Simulation summary

A nitrogen–nitrogen defect pair (N$_\text{O}$–N$_\text{O}$) in cubic indium sesquioxide (spin-1/2 center with charge +3 and roughly C1 symmetry) was studied in r2SCAN on HSE06 geometries, where its total indium spin population equals 0.07 electrons, its total nitrogen spin population equals 0.82 electrons and its total oxygen spin population equals 0.10 electrons.